First-principles data

Task: estimate the r2SCAN+U result for Ba2NiPtO6 (P31m, no. 157).
Answer: shear modulus 36 GPa and Young's modulus 95 GPa

Q: What does r2SCAN give for Tl2Ga2Se3S (Aea2, no. 41)?
A: The shear modulus is 10 GPa and the Young's modulus is 26 GPa.

Q: What does r2SCAN give for MgSi2B12 (Pbam)?
A: The shear modulus is 144 GPa and the Young's modulus is 338 GPa.

Task: estimate the r2SCAN result for Ti2OsPd2 (I4/mmm, no. 139).
Answer: shear modulus 81.8 GPa and Young's modulus 217 GPa

Task: estimate the r2SCAN result for Ca4Ni3O10 (P2_1/c, no. 14).
Answer: shear modulus 59 GPa and Young's modulus 154 GPa

Q: What does r2SCAN give for Hf5InSb3 (P6_3/mcm, no. 193)?
A: The shear modulus is 61 GPa and the Young's modulus is 156 GPa.

Q: What does r2SCAN give for Dy2O2(O2) (C2/m)?
A: The shear modulus is 50 GPa and the Young's modulus is 135 GPa.

Q: What does r2SCAN give for BaLaCu4 (P6/mmm, no. 191)?
A: The shear modulus is 16 GPa and the Young's modulus is 44 GPa.

Task: estimate the r2SCAN result for delafossite YCuO2 (R-3m).
Answer: shear modulus 37 GPa and Young's modulus 101 GPa

Q: What does r2SCAN give for L12 YPd3?
A: The shear modulus is 58 GPa and the Young's modulus is 154 GPa.

Q: What does r2SCAN+U give for Mo7Si16AsO48 (P2)?
A: The shear modulus is 69 GPa and the Young's modulus is 173 GPa.

Task: estimate the r2SCAN result for Zr2Ti6N7 (Fm-3m, no. 225).
Answer: shear modulus 149 GPa and Young's modulus 370 GPa

Task: estimate the r2SCAN result for ScHfCN (P4/nmm, no. 129).
Answer: shear modulus 182 GPa and Young's modulus 431 GPa

Q: What does r2SCAN give for Ce2AsO2 (P-3m1, no. 164)?
A: The shear modulus is 61 GPa and the Young's modulus is 154 GPa.

Q: What does r2SCAN give for Ti3TaC4 (C2/m, no. 12)?
A: The shear modulus is 215 GPa and the Young's modulus is 513 GPa.

Q: What does r2SCAN give for Mg3Pd2Te (I4/mmm, no. 139)?
A: The shear modulus is 16 GPa and the Young's modulus is 39 GPa.